Calculated properties

We ran r2SCAN meta-GGA on tetragonal intermetallic Ti₈AgAuIn₆ (#139) and found that its density is 7.763 g/cm³, its mean distance to the nearest neighbour is 2.924 Å, its lattice constant a is 4.194 Å, its lattice constant c is 33.48 Å and its mean distance from the In site to its 12 nearest neighbours is 2.988 Å. We ran DFT (PBEsol) on tetragonal calcium gallium sulfide CaGa₂S₄ (#87) and found that its computed smallest direct gap is 2.991 eV. In the lab, CaGa2S4 (orthorhombic, Fddd) shows a band gap of 4.2 eV. When tetragonal intermetallic ZrMn₂Pd₉ (#123) is calculated with WC, the density of states within about 0.4 eV of the Fermi level is 0.738 states/eV per atom, the spin polarisation near the Fermi level is 11.05 % and the largest spin moment on one atom is 3.842 μB. When Ca3Sc3Ge2TaO14 (P321) is calculated with HSE06 hybrid DFT, the computed smallest direct gap is 5.974 eV.